Calculated properties

formula; symmetry; case; method; remark; conduction-band effective mass [m₀]
Ba2SiO4; P21/m; -1.2% biaxial strain in the (100) plane; DFT-PBEsol; -; 0.43
monoclinic Hg2Sn4S3Te3; #6; -; DFT-r2SCAN; -; 0.18
Zn5In2S8; I-4m2; -; DFT-HSE06; -; 0.20
triclinic C2H7N3O2; #2; at p = 4 GPa; DFT (LDA); -; 2.72
tetragonal VRb2Br2I4; #139; -; DFT-HSE06; doubtful; 2.15
NaAg2AlCl6; R3; +0.8% biaxial strain in the (10-10) plane; DFT-PBEsol; -; 0.33
monoclinic calcium bismuth niobium oxide (Ca2BiNbO6); #12; -; GLLB-SC; -; 0.62
MgCd5Te6; C222; -; GLLB-SC; -; 0.11